Within r2SCAN+rVV10 with HSE06 band edges, P_As in MgSnAsP (No. 24) (growth conditions giving the lowest defect formation energy) is found to have a defect formation energy at mid-gap of 0.05 eV. The (11-20) surface of LaMoN3 (R3c) (ending in half a plane of N over half a plane of N and N) was studied in r²SCAN, where its outward shift δz of outer N atoms with respect to mid-slab equals -0.47 angstrom. A neutral Tb vacancy in Tb2Ru2O7 (Fd-3m) (Tb-rich) was studied in r²SCAN, where its defect formation energy equals 9.23 eV. Within r2SCAN+rVV10 with HSE06 band edges, interstitial S in Sb8Se3S9 (P-1) (in the growth that favours it most) (remark: further charges may be stable) is found to have a defect formation energy at the valence band maximum (q = -2) of 3.05 eV. Ca2MnAlO5 (No. 46) was studied in r2SCAN+U, where its J_s equals 0.43 T and its spin polarisation P(E_F) equals 100 %. the (100) Sc3P2 surface (No. 62) (top layer Sc, then ScP) was studied in r²SCAN, where its specific surface energy equals 1.39 J/m². Within r²SCAN, a random substitutional alloy of Cu0.25Ag0.75GaS2 (No. 122) is found to have an average Cu–S nearest-neighbor distance of 2.34 angstrom and an average Ag–S nearest-neighbor distance of 2.54 angstrom. The S_O–V_Ga pair in monoclinic gallium oxide was studied in r²SCAN (remark: S_O–v_Ga(+3) can rearrange into a lower defect; S_O–v_Ga can rearrange into a lower defect), where its trap level E_t − E_v (+3/0) equals 1.54 eV. Within r2SCAN with HSE06 band edges, Co_Pt in CdPtGeO5 (No. 15) is found to have an emission bandwidth at room temperature for electron capture by a center of charge 0 of 0.50 eV. Within r2SCAN with HSE06 band edges, Cl_O in scheelite-type yttrium orthovanadate is found to have an unpaired-electron count n_unp at a net charge of +1 of 0.00 and an unpaired-electron count n_unp at a net charge of 0 of 1. Within r²SCAN, the (001) Mn3B surface (No. 63) (top layer Mn, then Mn and, on the other side, top layer MnB, then Mn) is found to have a mean E_surf of 2.52 J/m² and a mean tensile surface stress averaged over in-plane directions of 1.3 N/m. CeNiSn (No. 62) was studied in r²SCAN, where its absolute value of the spin moment μ_S at the Ce site (SOC included) equals 0.85 μ_B. Within r2SCAN with HSE06 band edges, Mg vacancy in Mg2HgS3 (Fdd2) (site 8a at 0 0 0, in the growth that favours it most) (remark: further charges may be stable) is found to have a defect formation energy at the valence band maximum (q = +4) of -0.94 eV, a defect formation energy at the valence band maximum (q = +3) of -0.30 eV, a defect formation energy at the valence band maximum (q = +2) of 0.00 eV, a defect formation energy at the valence band maximum (q = +1) of 1.25 eV, a defect formation energy at the valence band maximum (q = 0) of 2.03 eV and a defect formation energy at the valence band maximum (q = -2) of 4.94 eV. P_Si in SrMg3SiN4 (No. 88) (growth conditions giving the lowest defect formation energy) was studied in r2SCAN with HSE06 band edges, where its defect formation energy at the valence band maximum (q = +1) equals -2.16 eV, its defect formation energy at the valence band maximum (q = 0) equals 1.26 eV and its defect formation energy at the valence band maximum (q = -1) equals 5.01 eV. Within r²SCAN, the (101) surface of MgB4 (Pnma) (ending in B over Mg, from the bulk band edges) is found to have an EA of 2.10 eV. Within r²SCAN, the (100) Y2Al surface (No. 62) (top layer Y, then Y and Al) is found to have a work function of 2.80 eV.